S3 Se1 Sn2 (Pmc21, orthorhombic), ultrathin sheet, 2-layer by HSE06@PBE -> calculated minimum direct band gap 1.648 eV
Se1 Te1 W1 (P63mc, hexagonal) by CHGNet 0.3.0+D3(BJ) (machine-learned potential) -> V/N 22.2 Å3/atom
TaNbW2Si8 (P-1) by LAK (remark: doubtful: it includes the strain energy of another functional's geometry) -> formation energy referenced to the C2/m phases of TaWSi4 and NbWSi4 -0.350 meV atom⁻¹
periclase (MgO), (110) facet, 11.9 Å slab by r2SCAN+rVV10 -> calculated minimum direct band gap 2.661 eV [lab value: bulk MgO (Fm-3m): band gap = 7.8 eV (direct)]
Ge1 Sb2 Se1 Te3 (R3m, rhombohedral) by r2SCAN+rVV10 (remark: doubtful: it includes the strain energy of another functional's geometry) -> formation energy -0.14 eV atom⁻¹
Mo3CrN4 (P-6m2) by r2SCAN (remark: doubtful) -> electronic density of states near the Fermi level (within about 0.4 eV) 0.516 states/eV per atom
Cs2PdCl4 (P4/mmm) by PBEsol -> a-axis length 7.380 Å, cell length c 4.619 Å [lab value: a = 7.438, c = 4.656 Å (tetragonal)]
InS (R3m), neutral F interstitial, 28-atom cell by PBE+D3(BJ) -> maximum host-atom displacement 0.041 Å
Al1 Ti1 (C2/m, monoclinic), (001) facet, 4.3 Å slab by LDA -> electronic density of states near the Fermi level (within about 0.2 eV) 1.468 states/eV per atom
Al2 N5 Sc2 Y1 (Immm, orthorhombic) by LDA -> electron band mass 0.32 m₀
MgHgS2 (R3m) by PBEsol -> calculated bandgap energy 0.70 eV
Al1 Ga4 In1 N6 (Cm, monoclinic), C substitutional on N (CN) (site 3 of 4), 1-in-18 replacement by PBE (remark: doubtful: the moment doesn't fit the electron count, so bands are partly filled on this k-mesh) -> total spin moment per cell 0.782 μ_B, largest local spin magnetic moment μ_spin 0.200 μ_B
Ge3 Sn1 (P3m1, trigonal), neutral Ge vacancy (VGe) (site 2 of 9), 36-atom cell, Sn-rich growth conditions by PET-OMat-S (machine-learned potential) -> E_form 2.12 eV
Bi2 O2 Se1 (I4/mmm, tetragonal) by PBE0@PBE -> calculated minimum direct band gap 2.910 eV
Mg2ZnO3 (C2/m), neutral O vacancy (next to 6 Mg), under -1% of biaxial strain in the (11-20) plane ({110} on the underlying cubic axes), 24-atom cell, from the pure elements by PBEsol -> E_form 6.85 eV
O6 Sn1 Sr2 Ti1 (I4/m, tetragonal), vanadium substitutional on Ti, 1-in-4 replacement by PBE -> total spin moment per cell 1 μ_B, largest local spin magnetic moment μ_spin 0.914 μ_B